DFT results

ordered GaP0.25As0.75 (space group I-42m)
functional: DFT (r2SCAN)
heat of formation: -0.5 eV atom⁻¹

Mg3Hf3Ir3In2Ga (space group Imm2)
functional: DFT (PBEsol)
heat of formation: -0.5 eV atom⁻¹

BeHgSi2P4 (space group I-4)
functional: DFT (r2SCAN)
heat of formation: -0.3 eV atom⁻¹

Mg2HfO4 (space group C2/m)
functional: SevenNet-l3i5+D3(BJ) (machine-learned potential)
heat of formation: -3.1 eV atom⁻¹

MgGaP (space group P4/nmm)
functional: MS-B86bl
heat of formation: -0.3 eV atom⁻¹

CuIrNi2Al4 (space group Pmm2)
functional: MS-B86bl
heat of formation: -0.7 eV atom⁻¹

Mg2LaYPd2Si4 (space group C222)
functional: PET-OMAD-S (machine-learned potential)
heat of formation: -0.8 eV atom⁻¹

InAl3P2Sb2 (space group Cmm2)
functional: DFT (r2SCAN)
heat of formation: -0.4 eV atom⁻¹

Mg4Zn4Se3S5 (space group P1)
functional: DFT (r2SCAN)
heat of formation: -1.3 eV atom⁻¹

CsKHfF6 (space group P312)
functional: DFT (PBEsol)
heat of formation: -3.4 eV atom⁻¹

Rb3AuI4 (space group Cmmm)
functional: DFT (PBEsol)
heat of formation: -1.2 eV atom⁻¹

rhombohedral boron monosulfide
functional: hybrid DFT (HSE06)
remark: doubtful: it includes the strain energy of another functional's geometry
heat of formation: -0.5 eV atom⁻¹